formula & system & method & work function [eV] \\
\hline
rock-salt ScAs(001) surface & 13.5 Å film & r2SCAN & 4.34 \\